DFT results

According to GGA-PBEsol, the band of the O-H stretch of OH bonded to Hf and O (one mode per cell) at the reacting site after the step O-HfCl3* + H2O2 → O-HfCl2(OOH)* + HCl (earlier: HfCl4 binds at O-H and loses Cl as HCl) on OH-terminated α-cristobalite SiO2(101) with 4.9 single Si-OH groups per nm² (1.6 nm² supercell) (remark: such values missed their lab check in r2SCAN+rVV10; the product may have lower forms) has a harmonic wavenumber of 3495 cm-1.